DFT results

Crystal; Symmetry; Functional; DOS within ~0.2 eV of EF [states/eV per atom]
NbPdNi2Si4; No. 6; DFT-LDA; 0.358